{"compound": "gas-phase reaction AsMe2(NHtBu) → AsMe2 + NHtBu", "method": "ωB97M(2)//PBE0-D3(BJ)", "remark": "not checked against measurements", "bond dissociation enthalpy at 298 K [kJ/mol]": 275.9}
{"compound": "the gas-phase dissociative ionization e⁻ + SiHMeCl2 → SiHMeCl + Cl⁺ + 2 e⁻", "method": "PBE0-D3(BJ)//ωB97X-D3(BJ)", "remark": "not checked against measurements", "thermochemical threshold energy at 0 K [eV]": 17.71}
{"compound": "gaseous SnBr2I⁻", "system": "singlet, anion of: dibromoiodotin", "method": "ωB97X-D3(BJ)", "zero-point energy [eV]": 0.049}
{"compound": "TiN(111) ending in a complete oxygen layer at the would-be nitrogen sites, with every third O atom bonded to H", "system": "tricarbonyl(trimethylenemethane)ruthenium adsorbed, 0.93 nm² cell", "method": "transition-state theory on optB88-vdW//r²SCAN+rVV10", "remark": "not checked against measurements", "Arrhenius activation energy of molecular desorption (250 °C) [eV]": 0.69, "log10 of the rate constant of molecular desorption in s⁻¹ (150 °C)": 8.9, "log10 of the rate constant of molecular desorption in s⁻¹ (250 °C)": 10.5, "log10 of the rate constant of molecular desorption in s⁻¹ (350 °C)": 11.6, "log10 of the rate constant of molecular desorption in s⁻¹ (450 °C)": 12.3}